Simulation summary

compound; symmetry; system; theory; remark; result
Ba4SiGe; R-3m; (11-20) surface, 8.3 Å film; r²SCAN; -; E_surf 0.52 J m-2
Ti₂IrGe₂; C2/m; -; PET-OMat-S (machine-learned potential); -; mean atomic volume 16.3 A^3/atom
SrZrPt₂; P4/mmm; (110) surface, 9.6 Å thin film; PET-MAD-S 1.6 (machine-learned potential); -; E_surf 0.98 J m-2
D022 TaAl₃; -; Re incorporated on the Al sublattice (Re_Al) (site 1 of 2), 1 of 27 replaced; r²SCAN; -; energy of substitution 1.72 eV
HfNiP; Pnma; (010) surface, 5.5 Å thin film; rev-vdW-DF2; -; WF 4.33 eV
VNbW₂O₁₀; P4mm; neutral O vacancy (Vac_O) (next to 1 V), 28-atom supercell; r²SCAN; -; "total magnetization of the cell 2.034 Bohr magnetons; largest on-site spin moment 1.501 Bohr magnetons"
Ba₃IrO₆; -; film, in (010) orientation,, ca. 12 Å thick, in the ordered crystal's own setting; r²SCAN; not the ground state; magnetic moment per atom 0.30 μ_B/atom
V3Cr5; Im-3m; Ni substituting for Cr (next to 8 Cr), 1 in 20; r²SCAN; -; electronic density of states near the Fermi level (within about 0.4 eV) 0.777 states/eV per atom
Pb₈Se₃S₅; P2/m; -; r²SCAN; -; "volumetric mass density 7.690 g/cc; average nearest-neighbour interatomic distance 2.995 angstrom; cell length a 8.552 angstrom; lattice parameter b 6.073 angstrom; cell parameter along the c axis 9.551 angstrom; ∠(a, c) of the conventional cell 116.6 degrees"
RbSnCl₂I; P1̄; (110) surface, 4.6 Å thin film; HLE16; -; EA 3.02 eV
Au8In2Ge; Immm; -; PBEsol; -; electronic density of states near the Fermi level (within about 0.4 eV) 0.332 states/eV per atom
TiTaNi₂Si₂; Amm2; neutral Ti vacancy (V_Ti), supercell size: 24 atoms, reference: pure elements; r²SCAN; -; energy of formation 2.93 eV